First-principles data

Task: estimate the LAK on r²SCAN geometries result for an O atom (bonded to 1 In and 2 Ga at 1.83 to 2.23 Å) in amorphous InGaZnO4 (cooled at 3 K/ps) (defect-free, quenched sample 2) (remark: such values missed their lab check; a learned potential made the glass).
Answer: ¹⁷O QCC (C_Q) 3.94 MHz